First-principles data

Crystal  System  Theory  Remark  Electric quadrupole coupling constant C_Q of the ²H nucleus [MHz]  η_Q
reduced-density amorphous InGaZnO4 (ρ = 5.24 g cm⁻³)  H atom (of a hydroxyl; nearest O at 1.012 and 1.59 Å; its O has Ga at 1.93 Å (which has 3 O), In at 2.09 Å (5 O), In at 2.62 Å (6 O)) at interstitial H (charge -1; as a hydroxyl; nearest metals Ga at 2.5 Å, In at 2.6 Å, In at 2.8 Å, In at 2.8 Å and In at 3.1 Å)  LAK on r2SCAN geometries  such values missed their lab check, which had only other elements; a learned potential made the glass; metals trap two of the electrons, and in HSE06 such forms are almost never as stable as charge +1  0.165  0.13